Simulation summary

tetragonal KAuI<sub>2</sub> [I-42m] | r2SCAN+rVV10 | V/N 38 Å³/atom
tetragonal RbPb<sub>4</sub>CuTe<sub>5</sub> [I-4] | r2SCAN | V/N 34 Å³/atom
rhombohedral Ba<sub>2</sub>CuSbI<sub>2</sub> [R3m] | r2SCAN+rVV10 | V/N 38 Å³/atom
orthorhombic TlMgMoO<sub>4</sub>(OH) [Pna2<sub>1</sub>], no spin | r2SCAN+rVV10 | V/N 14 Å³/atom
tetragonal Co<sub>3</sub>Cu<sub>2</sub>Be<sub>2</sub>Ga<sub>2</sub> [I4/mmm] | r2SCAN | V/N 10 Å³/atom
monoclinic HgCd<sub>3</sub>Te<sub>2</sub>Se<sub>2</sub> [C2/m] | r2SCAN | V/N 31 Å³/atom
tetragonal Ba<sub>3</sub>Cu<sub>2</sub>(CN<sub>2</sub>)N<sub>2</sub> [P-4m2] | r2SCAN | V/N 19 Å³/atom
tetragonal KNbNiAs<sub>2</sub> [I-4m2] | r2SCAN+rVV10 | V/N 22 Å³/atom
CsRb2BiO4 [Pmn21] | r2SCAN | V/N 24 Å³/atom
tetragonal Li<sub>2</sub>PbGeO<sub>4</sub> [I-42m] | r2SCAN | V/N 12 Å³/atom
hexagonal KZrSe<sub>2</sub> [P6<sub>3</sub>/mmc] | r2SCAN+rVV10 | V/N 25 Å³/atom
orthorhombic Li<sub>18</sub>Cu<sub>5</sub>Cl<sub>15</sub> [Amm2] | optB86b-vdW | V/N 16 Å³/atom
tetragonal Sc<sub>2</sub>S<sub>3</sub> [I4<sub>1</sub>/amd], no spin | r2SCAN+rVV10 | V/N 21 Å³/atom
CaCoH3 [Pm-3m] | PBEsol | V/N 8 Å³/atom
cubic LiCuBeSi [F-43m] | r2SCAN | V/N 11 Å³/atom
hexagonal KAlTiO<sub>4</sub> [P6<sub>3</sub>] | r2SCAN | V/N 16 Å³/atom